First-principles data

α-cristobalite SiO₂(101) slab with single (Q3) silanols at a coverage of 4.9 nm⁻², Si atom (in C2H9N2Si; bonded to H and 2 N, and to O of the surface) of the adsorbed product of the step O-SiH(NMe2)2* + NH3 → O-SiH(NH2)(NMe2)* + HNMe2 (earlier: SiH(NMe2)3 binds at O-H and loses NMe2 as HNMe2), at a coverage of 0.61/nm²
functional: r²SCAN ΔSCF on r²SCAN+rVV10 geometries
remark: not checked against measurements; the product may have lower forms
core-level Si 2p3/2 binding-energy shift relative to Si bonded to H and 3 N in gaseous SiH(NMe2)3: 1.43 eV
initial-state part of the Si 2p3/2 shift (relative to Si bonded to H and 3 N in gaseous SiH(NMe2)3): 1.71 eV
final-state (screening) part of the Si 2p3/2 shift (relative to Si bonded to H and 3 N in gaseous SiH(NMe2)3): -0.28 eV

AlN(10-10), with one NH2 on each top Al and one H on each top N, Si atom (in C4H13N2Si; bonded to H and 2 N, and to N of the surface) of the adsorbed product of the step N-H* + SiH(NMe2)3 → N-SiH(NMe2)2* + HNMe2, coverage 1.08 per nm²
functional: r²SCAN ΔSCF on r²SCAN+rVV10 geometries
remark: not checked against measurements; the product may have lower forms
core-level Si 2p3/2 binding-energy shift relative to Si bonded to H and 3 N in gaseous SiH(NMe2)3: -1.12 eV
initial-state part of the Si 2p3/2 shift (relative to Si bonded to H and 3 N in gaseous SiH(NMe2)3): -0.15 eV
final-state (screening) part of the Si 2p3/2 shift (relative to Si bonded to H and 3 N in gaseous SiH(NMe2)3): -0.97 eV